gas-phase reaction ScCl2(SH) → ScCl2 + SH | PBE0-D3(BJ) | d_reactant(Sc-S), leaving ligand: 2.366 Å | total Wiberg-Mayer bond order to the leaving ligand: 1.03 | compliance-based force constant of the bond that breaks: 184 N/m | net charge on the dissociating ligand in the undissociated reactant from Bader analysis: -0.60 e | vertical bond dissociation energy, electronic energy only: 385 kJ mol⁻¹